Computed values

CH<sub>3</sub>OH on Ru(10-15) precovered with C10H14 (p-cymene) at 0.6 per nm², 1.69 nm² cell, cymene: p-cymene by optB88-vdW//rev-vdW-DF2 (remark: the same calculation in rev-vdW-DF2 missed its lab check on clean surfaces; the search may have missed a lower arrangement of the layer; the clean surface's cell may differ in width) → change in adsorption energy relative to the clean surface (positive = weaker binding) 0.05 eV
NH<sub>3</sub>/Mo(321) with 1.2 preadsorbed C6H5C2H5 per nm², 1.67 nm² cell, PhEt: ethylbenzene by RPBE//rev-vdW-DF2 (remark: the same calculation in rev-vdW-DF2 missed its lab check on clean surfaces; the clean surface's cell may differ in width) → change in adsorption energy relative to the clean surface (positive = weaker binding) 0.18 eV